PBEsol on HSE06 geometries predicts that Ni on the Zn site in ZnO (charge +1, spin 3/2, about C3v symmetry, nucleus: Zn with 4 O at 1.95 to 2.03 Å, 3.25 Å from the atom with the most spin, mean of 6 alike) (remark: the isotropic part lacks core polarization) has an isotropic ⁶⁷Zn hyperfine coupling a of -0.78 MHz and an axial ⁶⁷Zn hyperfine coupling b (A∥ = a + 2b) of 0.39 MHz.
HSE06 predicts that the vacancy–W complex (V_Ga–W_In) in ZnGaInO4 [P2/m] (Ga and Zn ordered in rows, charge +1, spin 1/2, on the In site with 6 O at a mean 2.19 Å, about C1 symmetry, nucleus: Zn with 4 O at 1.95 to 2.00 Å, 1.96 Å from the atom with the most spin) (remark: not fully relaxed; the isotropic part lacks core polarization) has an isotropic ⁶⁷Zn hyperfine coupling a of -18.4 MHz and an axial ⁶⁷Zn hyperfine coupling b (A∥ = a + 2b) of -2.01 MHz.